First-principles data

Compound, Symmetry, Case, Method, Remark, Result
Hf5ScRu4Ga2, I4/mmm, -, PET-OMat-S (machine-learned potential), -, K_0 147 GPa
ZrTiTa2Nb4Ge4, I4mm, -, r2SCAN+rVV10, -, density of states N(E) averaged over approximately E_F ± 0.4 eV 0.422 states/eV per atom; mixing enthalpy with respect to P4mm TiTaNb2Ge2 and P4mm ZrTaNb2Ge2 6.106 meV/atom
NaIrTe2, R3m, -, LDA, -, mean atomic volume 24.9 Å3/atom
SrNi2Si2N, Fmmm, -, HISS, -, density of states N(E) averaged over approximately E_F ± 0.4 eV 0.243 states/eV per atom
ScHfRhZn, P4mm, -, PBEsol, -, (ρλ)_c 14.43 10⁻¹⁶ Ω m²; ν_VRH 0.344; longitudinal wave speed c_L in a polycrystal 4.328 km/s; aggregate shear-wave velocity V_S 2.108 km/s; Debye temperature derived from elastic moduli 273.4 K
C2FNO, P-1, -, rVV10, without LO-TO splitting, highest-frequency Γ mode without LO–TO splitting 2239 1/cm
Mg2ZrIn, P4/mmm, -, r²SCAN, without LO-TO splitting, highest-frequency Γ mode without LO–TO splitting 236 1/cm
WRh2, Cmcm, -, mBEEF, -, E_f -0.28 eV/atom
Ti6Ru2Zn3Cd, I4mm, -, MACE-MPA-0 (machine-learned potential), -, G_VRH 49.40 GPa; Young's modulus (Voigt–Reuss–Hill average) 131.4 GPa; max. Γ phonon freq. (computed cell) 241.9 1/cm; mixing enthalpy with respect to P4/mmm Ti3RuZn2 and P4/mmm Ti3RuCd2 22.04 meV/atom; ν_VRH 0.330; longitudinal wave speed c_L in a polycrystal 5.270 km/s
Cu3Pt, R-3m, on the lattice of Cu3Ni, PET-OMat-S (machine-learned potential), -, minimum optical phonon frequency ω_min at the Γ point (imaginary modes negative) -44.06 1/cm
InGa2AlO6, R-3, -, MS-B86bl, doubtful: the cell isn't fully relaxed, effective mass of electrons 0.26 m₀
Cs2MgCl4, I4/mmm, -, PBEsol, -, E_f -2.03 eV/atom
Pd2PtSn, P4/mmm, -, HSE06, -, E_f -0.65 eV/atom
VNbWC3, I4mm, uniaxial strain ε = +1.5% along [100], SCAN+rVV10, -, calculated electronic band gap 0.00 eV
MgCuAl, Imma, -, r2SCAN+SOC, -, E_f -0.21 eV/atom
CdHg2Zn2Te5, R3m, -, Stillinger-Weber (force field), -, mean atomic volume 31.5 Å3/atom
ZrTi2Se6, R-3, +1.5% biaxial strain parallel to (0001), rVV10, -, "density of states N(E) averaged over approximately E_F ± 0.2 eV 0.274 states/eV per atom; elastic strain energy 3.660 meV/atom; average in-plane normal stress (+ tensile, − compressive) 1.646 GPa"
Hf2C, P-31m, -, r²SCAN, -, minimum optical phonon frequency ω_min at the Γ point (imaginary modes negative) 62.19 1/cm
Cs3RbAu2AsP, Pm, -, PBEsol, -, mean atomic volume 33.5 Å3/atom
CsPbBr3, Cmcm, -, HISS+SOC, -, calculated electronic band gap 3.00 eV
Sr2SI2, R-3m, -, vdW-DF3-opt2, -, mean atomic volume 36.4 Å3/atom
Cu2BrI, P42cm, -, B1WC, -, calculated E_g (direct) 3.165 eV
Al2SSe2, C2/m, -, r2SCAN+D3(BJ), -, minimum nearest-neighbour distance for Al 2.289 Å
Ca2Pb3Bi2O2, P-4m2, -, vdW-DF-cx, -, elastic tensor component C33 58.43 GPa; elastic tensor component C44 16.62 GPa; ν_VRH 0.334; longitudinal wave speed c_L in a polycrystal 3.110 km/s; aggregate shear-wave velocity V_S 1.554 km/s; Debye temperature derived from elastic moduli 174.8 K